DFT results

Task: estimate the r²SCAN+rVV10 result for the reaction Sr-O + NH3 → Sr-NH2 + H-O of one molecule with one Sr-O bond in SrTiO₃ glass (at one 2.41 Å bond picked for a low transition state, with the attacked Sr bonded to 7 O, and the leaving O to 2 Ti and 1 Sr at angles of 106° and 159° to the bond, before the molecule comes) (remark: a learned potential made the glass).
Answer: partial charge of the attacked strontium from Bader analysis 1.64 e and q_Bader(leaving O) -1.26 e